1. film of TaIr3(110) (Pm-3m) on ScAl3N4(010) (Cm) [wurtzite (11-20)]: r²SCAN+rVV10 (remark: this method failed a lab check: work of separation) interfacial work of separation 2.60 J/m2
2. I-42d ZnSiAs2(101) on Ima2 Sr2In2O5(100): r²SCAN+rVV10 shortest distance across the interface 1.60 Å
3. IrGa on top of InP(100): r²SCAN interfacial energy 0.66 J/m2
4. Mo(110) on WO3(−101) (monoclinic tungsten trioxide structure): r²SCAN+rVV10 interface spacing 1.54 Å